DFT results

Calculations on Si substituting for C in Zr3CN2 [P-6m2] (1 in 6) with DFT (PBEsol) yield a substitution energy of 2.77 eV.
With revM06, we obtain for Cu2AlGaBr8 [C2] an onset of strong absorption (10 per μm) of 5.964 eV, a reflectance at 589 nm of 8.427 %, a refractive index at 589 nm of 1.818, an extinction coefficient at 589 nm of 0.000, a refractive index at 193 nm of 2.005 and an extinction coefficient at 193 nm of 0.239.
With r²SCAN+rVV10, we obtain for orthorhombic strontium copper germanide Sr3Cu2Ge3 [No. 63] a theoretical band gap of 0.00 eV.
Calculations on a tin atom occupying an antimony lattice site (SnSb) in tetragonal AlGa2PSb2 [No. 119] (1-in-10 replacement) with MS1 yield a theoretical widest gap near the Fermi level of 0.523 eV and a theoretical gap between filled and empty levels of 0.000 eV.
With DFT (PBEsol), we obtain for a neutral lanthanum vacancy (VLa) (site 2 of 5) in tetragonal La14AlSn intermetallic [No. 123] (32-site supercell) a density of states within about 0.4 eV of the Fermi level of 1.363 states/eV per atom.
Calculations on a neutral Pd-on-Ge antisite (next to 6 Nb and 3 Pd) in NbPdGe [P-62m] (27-atom cell, from the pure elements) with DFT (r2SCAN) yield a formation energy of 1.28 eV.
Calculations on Cu4SiGeTe6 [Cm] with DFT (PBEsol) yield a longitudinal speed of sound in a polycrystal of 3.916 km/s, a transverse speed of sound in a polycrystal of 2.007 km/s and an elastic Debye temperature of 226.6 K.
Calculations on La substituting for Ca in Ca2Zn7Al [P-4m2] (1 in 8) with r²SCAN+SOC (remark: doubtful: it includes the strain energy of another functional's geometry) yield a substitution energy of -0.76 eV.
Calculations on the (11-20) surface of SnZrBr6 [R-3] (13.6 Å film) with DFT (r2SCAN) yield a mean distance to the nearest neighbour of 2.594 Å, a distance between the film's outermost nuclei of 14.33 Å and a shortest distance between two atoms of 2.479 Å.
With DFT-LDA, we obtain for tetragonal C2Ge3Si3Sn2 [No. 119] a volume of 17.9 Å³ per atom.
Calculations on a sulfur atom occupying a tellurium lattice site (STe) (site 4 of 4) in monoclinic Ga3In5Se4Te4 [No. 6] (1-in-8 replacement) with r²SCAN+D3(BJ) yield a lattice constant a of 7.001 Å, a lattice constant b of 4.038 Å, a lattice constant c of 17.41 Å, a mean distance from the doped site to its 3 nearest neighbours of 2.435 Å and a change in volume per atom of -1.945 %.
Calculations on the (10-10) face of hexagonal YCoGa intermetallic [No. 189] (6.0 Å thick) with SevenNet-0 (machine-learned potential) yield a surface energy of 1.26 J/m².